DFT results

Task: estimate the PBEsol result for a Nb$_{2}$IrAl$_{3}$(10-10) slab (space group P6$_{3}$/mmc, no. 194).
Answer: work function 3.96 eV

Task: estimate the r2SCAN result for a LiAuAl$_{2}$(210) slab (space group Fm-3m, no. 225).
Answer: work function 3.62 eV

Q: What does r2SCAN give for a HfCuSi(112) slab (space group Pnma, no. 62)?
A: The work function is 4.32 eV.

Q: What does r2SCAN give for a TiW(010) slab (space group Cmmm, no. 65)?
A: The work function is 4.58 eV.

As measured, TiSi2 (Fddd) has a work function of 3.95 eV.
Task: estimate the r²SCAN+rVV10 result for a C49-TiSi$_{2}$(010) slab.
Answer: work function 4.25 eV

Task: estimate the r2SCAN result for a Ca$_{3}$Rh$_{5}$In(10-11) slab (space group P-3m1, no. 164).
Answer: work function 2.70 eV

Task: estimate the r²SCAN+rVV10 result for an AgTe$_{2}$(100) slab (space group Pa-3, no. 205).
Answer: work function 4.99 eV

Task: estimate the PBEsol result for a SrNi$_{2}$As(10-14) slab (space group R-3m, no. 166) (ISPIN = 1).
Answer: work function 3.38 eV

Q: What does r2SCAN give for a TiAgIn(210) slab (space group F-43m, no. 216)?
A: The work function is 4.10 eV.

Q: What does r2SCAN give for a LiNiAl$_{2}$(110) slab (space group Fm-3m, no. 225) (ISPIN = 1)?
A: The work function is 3.62 eV.

Task: estimate the r2SCAN result for a K$_{4}$Zn$_{2}$Sn$_{12}$Ge$_{9}$(101) slab (space group P4$_{2}$/mmc, no. 131).
Answer: work function 3.88 eV

Q: What does r2SCAN give for an AuZn$_{2}$(201) slab (space group Pnma, no. 62)?
A: The work function is 4.32 eV.